Crystal  Space group  Functional  Mean electron effective mass [electron masses]
Ca2Fr3Cl7  I4/mmm  r2SCAN+rVV10  0.43